First-principles data

crystal & space group & method & result \\
\hline
Fe4Ni7Rh & P-1 & r2SCAN & C$_{45}$ 6.2 GPa; C$_{46}$ -1.6 GPa; C$_{56}$ 19.0 GPa \\
tetragonal NiP$_{2}$Si & P$\bar{4}$m2, #115 & r2SCAN & C$_{11}$ 181 GPa; C$_{12}$ 57.0 GPa; C$_{13}$ 101 GPa; C$_{33}$ 195 GPa; C$_{44}$ 56.8 GPa; C$_{66}$ 30.6 GPa \\
Ca6RhPd5 & Cmmm & r2SCAN & C$_{44}$ 29.4 GPa; C$_{55}$ 29.2 GPa; C$_{66}$ 6.5 GPa \\
In2AlN3 & Cmc21 & r2SCAN & C$_{11}$ 280 GPa; C$_{12}$ 121 GPa; C$_{13}$ 97.1 GPa; C$_{22}$ 273 GPa; C$_{23}$ 98.8 GPa; C$_{33}$ 275 GPa \\